First-principles data

La2Y2Pt2O (space group I4/mmm) was studied in HSE06 (remark: doubtful: it includes the strain energy of another functional's geometry), where its formation energy equals -1.68 eV per atom.

Within HSE06, Gd2La2O3N (space group Pm) is found to have a magnetic moment of 1.75 μB per atom.

Ag2ZnO2 (space group Ibam) was studied in r2SCAN, where its volume equals 17.6 Å³ per atom.

LuAu4Sn (space group P6/mmm) was studied in WC, where its density of states within about 0.2 eV of the Fermi level equals 0.416 states/eV per atom.

NaAgPtF6 (space group P312) was studied in HSE06, where its calculated smallest direct gap equals 3.728 eV.

Within optB88-vdW, Ca3ZnO4 (space group Cmmm) is found to have a formation energy of -3.04 eV per atom.

Within MACE-MPA-0 (machine-learned potential), CsCu4P3 (space group R-3m) is found to have a formation energy of -0.09 eV per atom.

ordered In0.25Al0.75Sb (space group Pmm2) (+1.6% uniaxial strain along [100], other dimensions held) was studied in r2SCAN, where its mean distance to the nearest neighbour equals 2.700 Å, its shortest distance from Al to its first shell of neighbours equals 2.675 Å and its longest distance from Al to its first shell of neighbours equals 2.714 Å.

Y6BiO12 (space group R-3) was studied in HSE12s, where its density of states within about 0.4 eV of the Fermi level equals 0.470 states/eV per atom.

Within PBEsol, RuAl (ruthenium aluminide) (space group I41/amd) is found to have a resistivity times mean free path, ρλ (in the basal plane) of 6.973 10⁻¹⁶ Ω m² and a resistivity times mean free path, ρλ (along c) of 14.56 10⁻¹⁶ Ω m².

YScO3 (yttrium scandate) (space group R32) was studied in HSE06, where its calculated smallest direct gap equals 6.268 eV.

Within PBEsol, BaCoNiAs2 (space group I-4m2) (on the lattice of BaCoNiP2) is found to have a density of states within about 0.2 eV of the Fermi level of 0.853 states/eV per atom, a spin polarisation near the Fermi level of -8.73 % and a largest spin moment on one atom of 0.564 μB.

Within HISS, Hf2RhNi (space group P4/mmm) is found to have a density of states within about 0.2 eV of the Fermi level of 0.711 states/eV per atom.

Within PBEsol on HSE06 bands+SOC, ordered Sc0.5Al0.5N (space group P-4m2) is found to have a hole mobility at 300 K (mean over directions) of 55.27 cm²/(V s), a hole mobility at 300 K (in the basal plane) of 30.49 cm²/(V s), a hole mobility at 300 K (along c) of 104.8 cm²/(V s), a hole mobility at 300 K (in the strained plane, on average) of 67.66 cm²/(V s) and a hole mobility at 300 K (normal to the strained plane) of 30.49 cm²/(V s).

Within HSE06, MgCd2Zn2S5 (space group Imm2) is found to have a calculated smallest direct gap of 2.755 eV.

Within optB86b-vdW, YAuAgAl (space group F-43m) is found to have a volume of 19.4 Å³ per atom.

Within r2SCAN, InLaTe2 (space group R3m) is found to have a lowest optical phonon at the zone centre (negative if imaginary) of 41.95 cm⁻¹.

Within r2SCAN+rVV10, W3Se2Te4 (space group P-6m2) (-1.6% uniaxial strain along [0001]) is found to have a calculated band gap of 0.45 eV.

InB2N2P (space group I-4m2) was studied in r2SCAN (remark: without LO-TO splitting), where its highest zone-center phonon equals 890 cm⁻¹.

Cd3STe2 (space group Imm2) (-2% biaxial strain in the (001) plane) was studied in PET-OMAD-S+D3(BJ) (machine-learned potential), where its volume equals 29.3 Å³ per atom.

Within PET-OMat-S (machine-learned potential), ordered Ta2.5Nb0.5N5 (space group Amm2) is found to have a formation energy of -1.06 eV per atom.

Mg2CdZnO4 (space group P-4m2) (at 2 GPa) was studied in SCAN0, where its calculated band gap equals 3.90 eV.

Within r2SCAN, Pd3Si2 (space group R-3m) (+1.2% biaxial strain in the (0001) plane) is found to have a density of states within about 0.2 eV of the Fermi level of 0.455 states/eV per atom and a mean in-plane stress, positive in tension of 2.377 GPa.

Within r2SCAN, LaSeO3H (space group P21/m) is found to have a lowest optical phonon at the zone centre (negative if imaginary) of 36.11 cm⁻¹.

Within r2SCAN, AlAs (aluminum arsenide) is found to have a formation energy of -0.63 eV per atom. In the lab, AlAs (F-43m) shows a formation enthalpy of -116.3 kJ/mol, or -0.6027 eV/atom (298.15 K).

Within MACE-MPA-0 (machine-learned potential), La3CuGe3 (space group Imm2) (-2% biaxial strain in the (001) plane) is found to have a lowest optical phonon at the zone centre (negative if imaginary) of 45.30 cm⁻¹.

NbMoN (space group P4/nmm) (+1% biaxial strain in the (001) plane) was studied in vdW-DF3-opt2, where its volume equals 12.5 Å³ per atom.

B2 rhodium aluminide (space group Pm-3m) (-2% biaxial strain in the (111) plane) was studied in PET-OMat-S (machine-learned potential), where its energy relative to the unstrained cell equals 12.77 meV/atom and its mean in-plane stress, positive in tension equals -7.779 GPa.

Within TASK, ZnHgC4N4Se3S (space group P1) is found to have a calculated band gap of 3.08 eV.

Within r2SCAN, MgSnPAs (space group Cc) is found to have an electron effective mass of 0.13 electron masses.

Within LDA, Gd3RhZn2 (space group P4/mmm) is found to have a density of states within about 0.2 eV of the Fermi level of 0.676 states/eV per atom, a spin polarisation near the Fermi level of -2.11 % and a largest spin moment on one atom of 7.434 μB.

Within MS2, ScMnNiPt (space group F-43m) (on the lattice of ScMnRhPt) is found to have a density of states within about 0.2 eV of the Fermi level of 0.707 states/eV per atom, a mean Fermi velocity of 4.514 10⁵ m/s, a spin polarisation near the Fermi level of -27.05 % and a largest spin moment on one atom of 4.071 μB.